| Crystal | Symmetry | Theory | Remark | Result |
|---|---|---|---|---|
| CaAl2Si2O8 | P21 | DFT-r2SCAN | signs depend on the cell's orientation | r32^el -0.07 pm/V; r61^el 0.07 pm/V; r22^el 0.04 pm/V; r43^el -0.07 pm/V; r52^el -0.01 pm/V; r63^el -0.01 pm/V |
| Hg3Se2Cl2 | I213 | r2SCAN and r2SCAN+rVV10 | signs depend on the cell's orientation | r41^el 0.10 pm/V |